Ga₃Sc₄Sn (space group Pmm2)
functional: DFT (r2SCAN)
imaginary dielectric function ε2 (interband only) at 0.5 eV: 45
imaginary dielectric function ε2 (interband only) at 0.75 eV: 28
imaginary dielectric function ε2 (interband only) at 1 eV: 23
imaginary dielectric function ε2 (interband only) at 1.25 eV: 16
imaginary dielectric function ε2 (interband only) at 1.5 eV: 18
imaginary dielectric function ε2 (interband only) at 2 eV: 14

TaNi4Ga (space group C2/m)
functional: DFT (r2SCAN)
imaginary dielectric function ε2 (interband only) at 0.5 eV: 81
imaginary dielectric function ε2 (interband only) at 0.75 eV: 56
imaginary dielectric function ε2 (interband only) at 1 eV: 40
imaginary dielectric function ε2 (interband only) at 1.25 eV: 27
imaginary dielectric function ε2 (interband only) at 1.5 eV: 21
imaginary dielectric function ε2 (interband only) at 2 eV: 17

CoMnNiSb (space group F4̄3m)
functional: DFT (r2SCAN)
imaginary dielectric function ε2 (interband only) at 0.5 eV: 35
imaginary dielectric function ε2 (interband only) at 0.75 eV: 13
imaginary dielectric function ε2 (interband only) at 1 eV: 9.5
imaginary dielectric function ε2 (interband only) at 1.25 eV: 11
imaginary dielectric function ε2 (interband only) at 1.5 eV: 9.9
imaginary dielectric function ε2 (interband only) at 2 eV: 26

Au₆In₂Y (space group C2/m)
functional: DFT (r2SCAN)
imaginary dielectric function ε2 (interband only) at 0.5 eV: 95
imaginary dielectric function ε2 (interband only) at 0.75 eV: 62
imaginary dielectric function ε2 (interband only) at 1 eV: 48
imaginary dielectric function ε2 (interband only) at 1.25 eV: 43
imaginary dielectric function ε2 (interband only) at 1.5 eV: 36
imaginary dielectric function ε2 (interband only) at 2 eV: 19

Cu₄Ge₂Si₂Y₃ (space group Immm)
functional: DFT (r2SCAN)
imaginary dielectric function ε2 (interband only) at 0.5 eV: 33
imaginary dielectric function ε2 (interband only) at 0.75 eV: 19
imaginary dielectric function ε2 (interband only) at 1 eV: 15
imaginary dielectric function ε2 (interband only) at 1.25 eV: 15
imaginary dielectric function ε2 (interband only) at 1.5 eV: 22
imaginary dielectric function ε2 (interband only) at 2 eV: 19

GaPV₆ (space group Pm3̄)
functional: DFT (r2SCAN)
imaginary dielectric function ε2 (interband only) at 3 eV: 22
imaginary dielectric function ε2 (interband only) at 5 eV: 9.8

FeNiScSi₂ (space group I4̄m2)
functional: DFT (r2SCAN)
imaginary dielectric function ε2 (interband only) at 0.5 eV: 82
imaginary dielectric function ε2 (interband only) at 0.75 eV: 54
imaginary dielectric function ε2 (interband only) at 1 eV: 33
imaginary dielectric function ε2 (interband only) at 1.25 eV: 23
imaginary dielectric function ε2 (interband only) at 1.5 eV: 18
imaginary dielectric function ε2 (interband only) at 2 eV: 14

Cu₁₀SrY (space group Pmmm)
functional: DFT (r2SCAN)
imaginary dielectric function ε2 (interband only) at 3 eV: 8.2
imaginary dielectric function ε2 (interband only) at 5 eV: 5.8

LaPt4B (space group P6/mmm)
functional: DFT (r2SCAN)
imaginary dielectric function ε2 (interband only) at 3 eV: 16
imaginary dielectric function ε2 (interband only) at 5 eV: 7.4

CaGe₂MgRh (space group I4̄m2)
functional: DFT (r2SCAN)
imaginary dielectric function ε2 (interband only) at 3 eV: 11
imaginary dielectric function ε2 (interband only) at 5 eV: 8.0

Ga₂Ni₃Zn₂ (space group R3̄m)
functional: DFT (r2SCAN)
imaginary dielectric function ε2 (interband only) at 0.5 eV: 31
imaginary dielectric function ε2 (interband only) at 0.75 eV: 24
imaginary dielectric function ε2 (interband only) at 1 eV: 36
imaginary dielectric function ε2 (interband only) at 1.25 eV: 31
imaginary dielectric function ε2 (interband only) at 1.5 eV: 26
imaginary dielectric function ε2 (interband only) at 2 eV: 12

rock-salt vanadium(III) nitride
functional: DFT (r2SCAN)
imaginary dielectric function ε2 (interband only) at 3 eV: 12
imaginary dielectric function ε2 (interband only) at 5 eV: 7.2

RuVW (space group P4/nmm)
functional: DFT (r2SCAN)
imaginary dielectric function ε2 (interband only) at 3 eV: 28
imaginary dielectric function ε2 (interband only) at 5 eV: 13

Au₆BaSb₂ (space group P4/mmm)
functional: DFT (r2SCAN)
imaginary dielectric function ε2 (interband only) at 3 eV: 12
imaginary dielectric function ε2 (interband only) at 5 eV: 4.9

SrTiNi2 (space group P4/mmm)
functional: DFT (r2SCAN)
imaginary dielectric function ε2 (interband only) at 0.5 eV: 52
imaginary dielectric function ε2 (interband only) at 0.75 eV: 54
imaginary dielectric function ε2 (interband only) at 1 eV: 34
imaginary dielectric function ε2 (interband only) at 1.25 eV: 23
imaginary dielectric function ε2 (interband only) at 1.5 eV: 20
imaginary dielectric function ε2 (interband only) at 2 eV: 17

GeSi₃Ti₂ (space group C222₁)
functional: DFT (r2SCAN)
imaginary dielectric function ε2 (interband only) at 0.5 eV: 22
imaginary dielectric function ε2 (interband only) at 0.75 eV: 25
imaginary dielectric function ε2 (interband only) at 1 eV: 25
imaginary dielectric function ε2 (interband only) at 1.25 eV: 25
imaginary dielectric function ε2 (interband only) at 1.5 eV: 23
imaginary dielectric function ε2 (interband only) at 2 eV: 20

Ag₉Au₂Sn (space group P4/mmm)
functional: DFT (r2SCAN)
imaginary dielectric function ε2 (interband only) at 0.5 eV: 86
imaginary dielectric function ε2 (interband only) at 0.75 eV: 44
imaginary dielectric function ε2 (interband only) at 1 eV: 26
imaginary dielectric function ε2 (interband only) at 1.25 eV: 13
imaginary dielectric function ε2 (interband only) at 1.5 eV: 11
imaginary dielectric function ε2 (interband only) at 2 eV: 6.6

As₃La₈Se₄Te (space group R3̄m)
functional: r2SCAN+rVV10
imaginary dielectric function ε2 (interband only) at 0.5 eV: 24
imaginary dielectric function ε2 (interband only) at 0.75 eV: 5.6
imaginary dielectric function ε2 (interband only) at 1 eV: 2.1
imaginary dielectric function ε2 (interband only) at 1.25 eV: 1.2
imaginary dielectric function ε2 (interband only) at 1.5 eV: 0.91
imaginary dielectric function ε2 (interband only) at 2 eV: 1.4

PdTi₈Zn₃ (space group P4/mmm)
functional: DFT (r2SCAN)
imaginary dielectric function ε2 (interband only) at 0.5 eV: 39
imaginary dielectric function ε2 (interband only) at 0.75 eV: 22
imaginary dielectric function ε2 (interband only) at 1 eV: 32
imaginary dielectric function ε2 (interband only) at 1.25 eV: 32
imaginary dielectric function ε2 (interband only) at 1.5 eV: 31
imaginary dielectric function ε2 (interband only) at 2 eV: 28

Ag₂Mg (space group Cmcm)
functional: DFT (r2SCAN)
imaginary dielectric function ε2 (interband only) at 3 eV: 3.9
imaginary dielectric function ε2 (interband only) at 5 eV: 3.4

Nb₃ReTa₄ (space group P4/mmm)
functional: DFT (r2SCAN)
imaginary dielectric function ε2 (interband only) at 3 eV: 17
imaginary dielectric function ε2 (interband only) at 5 eV: 20

HfO₆RuSr₂ (space group Fm3̄m)
functional: DFT (r2SCAN)
imaginary dielectric function ε2 (interband only) at 3 eV: 1.3
imaginary dielectric function ε2 (interband only) at 5 eV: 0.67

In₅Mg₂Sc (space group I4/mmm)
functional: DFT (r2SCAN)
imaginary dielectric function ε2 (interband only) at 3 eV: 12
imaginary dielectric function ε2 (interband only) at 5 eV: 2.3

CeMgPd5P2 (space group P4/mmm)
functional: DFT (r2SCAN)
imaginary dielectric function ε2 (interband only) at 3 eV: 9.3
imaginary dielectric function ε2 (interband only) at 5 eV: 6.1